{"formula": "ScGe", "sg": "Cmcm, #63", "xc": "DFT-r2SCAN", "calculated band gap [eV]": 0.00}
{"formula": "Hf3SnSe8", "sg": "P-3m1, #164", "case": "sheet, N = 2 layers", "xc": "r²SCAN+rVV10", "electronic density of states near the Fermi level (within about 0.2 eV) [states/eV per atom]": 0.077}
{"formula": "BiBr3", "sg": "C2/m, #12", "xc": "GLLB-SC", "calculated band gap [eV]": 4.47}
{"formula": "HfTi2Si3C6", "sg": "Cm", "case": "(010) surface, 4.8 Å film", "xc": "DFT-PBE", "CBM depth below vacuum [eV]": 4.13}
{"formula": "hexagonal ZnSe", "case": "Cu-for-Zn substitution, doped with 5.56% copper and biaxially strained by +2% in the (0001) plane", "xc": "DFT-PBEsol", "remark": "doubtful", "total spin moment per cell [μB]": 0.246, "maximum atom-resolved spin moment [μB]": 0.073}
{"formula": "TiO2(B)", "sg": "C2/m", "case": "(110) surface, 3.6 Å film", "measured": "TiO2 (rutile, P42/mnm): mean surface energy = 2.2 J/m² (anhydrous surface)", "xc": "MACE-MPA-0 (machine-learned potential)", "γ_surf [J/m2]": 0.48}
{"formula": "HfVO4", "sg": "Pmn21", "xc": "DFT-PBE", "maximum atom-resolved spin moment [μB]": 0.785}
{"formula": "NiRu3GeSi", "sg": "Pmn2_1, #31", "xc": "DFT-PBEsol", "electronic density of states near the Fermi level (within about 0.4 eV) [states/eV per atom]": 0.824, "excess enthalpy over a mechanical mixture of Pmn21 Ni4GeSi and Pmn21 Ru4GeSi [meV/atom]": 40.34}
{"formula": "WMoO6", "sg": "Pmn2_1, #31", "xc": "DFT-PBE", "calculated band gap [eV]": 1.11}
{"formula": "AlRhCo2", "sg": "Pmmm, #47", "case": "(110) surface plane, 6.3 Å thick layer", "xc": "DFT (LDA)", "work function [eV]": 4.95}
{"formula": "Al4GeO8", "sg": "C2/m, #12", "case": "(001) surface plane, 7.6 Å thick layer", "xc": "DFT-PBEsol", "VBM depth below vacuum [eV]": 6.68}
{"formula": "SnSi4C5", "sg": "P3m1, #156", "case": "neutral antisite Sn on the C sublattice (site 5 of 5), 30-atom host supercell", "xc": "DFT-PBE", "mean radial displacement of the defect's first coordination shell (positive outward) [Å]": 0.404, "maximum host-atom displacement Δr_max [Å]": 0.419}
{"formula": "Si2CGe", "sg": "Pmn2_1, #31", "xc": "WC", "calculated band gap [eV]": 0.00}
{"formula": "ZrN", "case": "(10-10) film, approx. thickness 8 Å, As instead of the outermost N", "xc": "DFT-PBEsol", "nearest-neighbor distance averaged over all atoms [Å]": 2.340, "thickness d from the bottommost to the topmost atom [Å]": 8.897, "shortest interatomic distance between a substituted site and the remainder of the film [Å]": 2.761}
{"formula": "VNiSi", "sg": "F-43m, #216", "xc": "DFT-PBEsol", "maximum atom-resolved spin moment [μB]": 0.727}
{"formula": "wurtzite SiGe", "case": "(11-20) surface plane, 5.9 Å thick hydrogen-passivated film", "xc": "HSE06@PBE", "VBM depth below vacuum [eV]": 5.49}